First-principles data

Y₂Rh₃Si (R3̄m), point defect Y_Rh (q = 0), 24 atoms/cell by DFT (PBEsol) => electronic density of states near the Fermi level (within about 0.4 eV) 0.538 states/eV per atom
Zn6Se5Te (P31m), (10-10) surface, 18.1 Å film by HSE06 hybrid DFT => surface energy 0.30 J/m²
ordered W₀.₂₅Mo₀.₇₅ (Pm3̄n), point defect Va_Mo (q = 0), W-rich limit, 32-atom supercell by HSE06 hybrid DFT (remark: doubtful: it includes the strain energy of another functional's geometry) => formation energy 4.29 eV
PbSnTe2 (R3m), (11-20) surface, 6.6 Å film by r2SCAN meta-GGA => CBM depth below vacuum 3.89 eV
CaCoAsO₄F (C2/c), point defect Ca_Co (q = 0), 32-atom supercell, elemental reference states by HSE06 hybrid DFT (remark: doubtful: it includes the strain energy of another functional's geometry) => formation energy -3.17 eV
211 MAX phase Nb₂AlC, point defect Cd_Al, 1 out of 8 by r2SCAN meta-GGA => lattice parameter a 3.111 Å, c-axis length 14.05 Å, avg. dopant–NN distance (12 neighbors) 3.020 Å, volume change per atom 1.055 %
NaAlPo₂ (I4/mcm) by mBEEF (remark: doubtful: it includes the strain energy of another functional's geometry) => formation enthalpy -0.47 eV/atom
Li₄OBr₂ (I4/mmm), point defect Pt_Li (10-fold site), 1 out of 36 by PBEsol+SOC (remark: doubtful) => total spin moment m_s of the cell 0.146 μB, maximum spin magnetic moment on a single atom 0.080 μB, maximum absolute m_orb over all atomic sites 0.047 μB
Ti3Pd (Pm-3n), V substituting for Ti, 1 in 24 by r2SCAN meta-GGA => lattice parameter a 5.029 Å, avg. dopant–NN distance (14 neighbors) 2.900 Å, volume change per atom -0.689 %
V₂CS₂ (P3̄m1), point defect Va_C (q = 0), 35-atom supercell, elemental reference states by r²SCAN+D3(BJ) => formation energy 1.67 eV
normal spinel nickel aluminate, point defect As_Al, 6.25% As substitution by r²SCAN+rVV10 => electronic density of states near the Fermi level (within about 0.4 eV) 0.012 states/eV per atom, total spin moment m_s of the cell 16 μB, maximum spin magnetic moment on a single atom 1.667 μB
Nb8Ge (Fmmm), (100) surface, 9.2 Å film by HISS => electronic density of states near the Fermi level (within about 0.2 eV) 0.826 states/eV per atom
Ba2PtAuAl4 (Amm2), (010) surface, 10.7 Å film by r²SCAN+SOC (remark: doubtful: it includes the strain energy of another functional's geometry) => surface energy 1.10 J/m²
SnSi₈C(010) surface (Cm), 5.6 Å slab by DFT (PBEsol) => WF 4.72 eV
Li3UO4 (I4/mmm), neutral Li vacancy (site 1 of 2), 40-atom cell by PBEsol+SOC (remark: doubtful: the moment doesn't fit the electron count, so bands are partly filled on this k-mesh) => total spin moment m_s of the cell 3.26 μB, maximum spin magnetic moment on a single atom 0.763 μB, maximum absolute m_orb over all atomic sites 1.021 μB
Sr₄SnO₆ (R3̄c), point defect Sb_Sn, 1 out of 4 by LC-ωPBE (remark: doubtful: the cell isn't fully relaxed) => calculated largest gap near E_F 5.322 eV, calculated occupied-unoccupied gap 5.322 eV, total spin moment m_s of the cell 1 μB, maximum spin magnetic moment on a single atom 0.220 μB
TiIrRh₂ (P4/mmm) by MS2 (remark: doubtful: it includes the strain energy of another functional's geometry) => mixing energy relative to TiIr₃ and TiRh₃ in the Pm3̄m structure -5.052 meV per atom
Zr₃Te (P4/mmm), point defect P_Te, 1 out of 8 by HSE06 hybrid DFT => energy of substitution -0.34 eV
SrCaInN(001) surface (Cmcm), 4.9 Å slab by r2SCAN meta-GGA (remark: doubtful) => WF 2.64 eV
ScInO3 (R3), F substituting for O (site 2 of 2), 1 in 24 by HSE06 hybrid DFT (remark: doubtful: the cell isn't fully relaxed) => calculated largest gap near E_F 3.737 eV, calculated occupied-unoccupied gap 0.000 eV
Pd₅Zn(101̄0) surface (P6̄2m), 8.2 Å slab by r2SCAN meta-GGA => WF 4.61 eV
Y₂O₂BrI (P4mm), point defect Se_Br, 1 out of 4 by r²SCAN+SOC (remark: doubtful: differences from other cells or methods may come from unequal k-meshes, smearings or other settings) => maximum spin magnetic moment on a single atom 0.478 μB
SrAl₂As₂ (P6₃/mmc) by r2SCAN meta-GGA => electron effective mass 0.32 m0
Cd₂Hg₄Zn₆Te₉Se₃ (Fmm2) by MACE-MPA-0 (machine-learned potential) => Hill shear modulus 16.34 GPa, VRH Young's modulus 43.29 GPa, highest Gamma-point phonon wavenumber of the calculated cell 182.4 1/cm, mixing energy relative to CdHg₂Zn₃Se₆ and CdHg₂Zn₃Te₆ in the Pmm2 structure 7.185 meV per atom, ν_H 0.325, polycrystalline P-wave velocity 3.200 km s⁻¹